First-principles data

| Formula | Symmetry | System | Method | Remark | Fermi contact term for ⁶⁹Ga [MHz] | b(⁶⁹Ga) (axial hf term, A∥ = a + 2b) [MHz] |
|---|---|---|---|---|---|---|
| wurtzite GaN | P63mc, No. 186 | Mg-Zn pair (Mg_Ga–Zn_Ga), charge 0, spin 1, about Cs symmetry, nucleus: Ga with 4 N at 1.91 to 1.96 Å, 3.88 Å from the atom with the most spin, mean of 2 alike | r²SCAN on HSE06 geometries | probably depends on the cell's size; the isotropic part lacks core polarization; in a test radical the isotropic part was over 25% off the all-electron value | -18.7 | 1.04 |
| beta-Ga2O3 | - | Fe-on-Ga substitution (Fe_Ga), charge -1, spin 2, on the Ga site with 6 O at a mean 2.00 Å, about Cs symmetry, nucleus: Ga with 4 O at 1.81 to 1.87 Å, 3.34 Å from the atom with the most spin, mean of 2 alike | DD-PBE0 on HSE06 geometries | the isotropic part lacks core polarization | 8.74 | 0.60 |
| cubic GaAs | - | Mg-H pair (Mg_Ga–H_i), charge -1, spin 1/2, about Cs symmetry, nucleus: Ga with 4 As at 2.44 to 2.46 Å, 7.95 Å from the atom with the most spin | HSE06 hybrid DFT | this charge is never the stable one; not fully relaxed; the isotropic part lacks core polarization | 174 | 5.65 |
| zinc blende GaP | F-43m, No. 216 | Te-vacancy pair (Te_P–Vac_Ga), charge -1, spin 1/2, about Cs symmetry, nucleus: Ga with 4 P at 2.33 to 2.39 Å, 5.88 Å from the atom with the most spin, mean of 2 alike | DD-PBE0 on HSE06 geometries | the isotropic part lacks core polarization | 18.8 | 3.85 |